Formula & Space group & System & Theory & Remark & Result \\
\hline
(10-11) SiC surface & #186 & 4H polytype, 15.5 Å slab, relaxed in the 1×1 cell, cut between atomic planes 0.48 Å apart, with Si outermost on one side and C on the other & DFT (r2SCAN) & may depend on the slab's thickness; may be a surface state & vacuum level minus highest occupied level on the face cleaved with Si outermost 5.38 eV; vacuum level minus highest occupied level on the face cleaved with C outermost 4.83 eV \\
reaction NH3* + I* → NH2* + HI* on Si-terminated ZrSi2(021) (axes c < a < b) & - & - & harmonic transition-state theory on RPBE//rev-vdW-DF2 & - & log10 of the forward rate constant in site⁻¹ s⁻¹ at 200 °C and unit coverages -1.5; log10 of the forward rate constant in site⁻¹ s⁻¹ at 300 °C and unit coverages 0.9; log10 of the forward rate constant in site⁻¹ s⁻¹ at 400 °C and unit coverages 2.7; log10 of the site-normalized backward rate constant in s⁻¹ at unit coverages, 300 °C 7.7 \\
the gas-phase reaction GaMe2(OEt) → GaMe2(OH) + C2H4 & - & - & ωB97M(2)//PBE0-D3(BJ) & not checked against measurements & one-step activation enthalpy at 298 K 262.9 kJ/mol \\
amorphous-phase Ga2O3 & - & Ga atom (neighbours O at 1.94, 1.94, 1.98, 1.99, 2.02 and 2.11 Å; nearest metal Ga at 2.77 Å; 2.63 Å from the defect) at interstitial H (charge 0; as a hydroxyl; nearest metals Ga at 2.1 Å, Ga at 2.5 Å, Ga at 2.6 Å, Ga at 3.0 Å and Ga at 3.0 Å) & DFT (r2SCAN) & a learned potential made the glass; it may ionize in a larger cell; this form is never the stable one in HSE06 & s contribution to the local spin moment in the PAW sphere 0.005 electrons; l = 1 projected spin population in the atom's PAW augmentation sphere 0.002 electrons; d-projected spin population within the atomic PAW sphere 0.000 electrons \\
wurtzite AlN & P63mc & vacancy of N, net spin 1 μB at charge +2 and 0 μB at charge +1 & DD-r2SCAN & such barriers missed their lab check, and real ones can be far lower & classical activation energy for hole capture at charge +1, from the CC diagram 0.05 eV; Marcus-theory energy barrier to hole capture, initial charge +1 0.02 eV \\
organosilicate glass (SiCOH) with CH2 as a quarter of its bridges (modelled as Si32C16O48H32) & - & reaction Si-C + NH3 → Si-NH2 + H-C of one molecule with one Si-C bond, mean over 3 typical bonds & r2SCAN on r2SCAN+rVV10 geometries & barely checked against measurements; the glass is a bond-switching model; probably about 0.2 eV too low, to judge by coupled cluster on molecules & transition-state energy relative to the gas-phase molecule and pristine glass 2.45 eV; energy barrier relative to the most stable pre-reaction complex at the bond 2.66 eV \\
the reaction N(CH3)3* → CH3N(CH2)CH3* + H* on Al/Co-terminated CoAl(110) & - & - & RPBE//rev-vdW-DF2 & - & intrinsic activation energy of the surface step, from the adsorbed reactant 0.80 eV; apparent activation energy relative to the gas-phase reactant 0.73 eV \\
bare Cu(111) & - & CF3COOH adsorbed, 0.88 nm² cell & r2SCAN+rVV10 & - & change in the cell's dipole moment on adsorption (positive if its positive end points outward) 0.02 e Å; adsorption-induced change in work function, ΔW -0.03 eV; zero-point correction to the adsorption energy, ΔE_ZPE -0.01 eV; entropy change on adsorption (harmonic approximation, 250 °C, 1 bar) -167 J/(mol K) \\